| Crystal | Space group | Case | Method | Change in total magnetic moment of the cell on adding one Mg atom [μB] |
|---|---|---|---|---|
| In$_2$Al$_4$O$_9$ | P$\bar{3}$c1, #165 | Mg interstitial defect | r2SCAN | 0.00 |
| Fe$_2$Co$_3$ | I4/mmm, #139 | Mg interstitial defect | r2SCAN | -0.52 |